r2SCAN run on orthorhombic YCuSnS3 in Ama2 (remark: without LO-TO splitting) finished: highest Γ-point phonon frequency = 300 1/cm
r2SCAN run on orthorhombic KIn(SeO3)2 in Pnma (remark: without LO-TO splitting) finished: highest Γ-point phonon frequency = 850 1/cm
r2SCAN run on LuBi2O4Br in P4/mmm (remark: without LO-TO splitting) finished: highest Γ-point phonon frequency = 554 1/cm
r2SCAN+U run on SrFeSn(PO4)3 in R-3 (remark: without LO-TO splitting) finished: highest Γ-point phonon frequency = 1205 1/cm
r2SCAN run on Li3AlSiO5 in Pna21 (remark: without LO-TO splitting) finished: highest Γ-point phonon frequency = 1059 1/cm
r2SCAN run on delta-FeAl3Si2 in Pbcn (remark: without LO-TO splitting) finished: highest Γ-point phonon frequency = 490 1/cm
r2SCAN run on cubic Ca3In2Si3O12 in Ia-3d (remark: without LO-TO splitting) finished: highest Γ-point phonon frequency = 984 1/cm
r2SCAN run on monoclinic CaZnTi2O6 in C2/c (remark: without LO-TO splitting) finished: highest Γ-point phonon frequency = 845 1/cm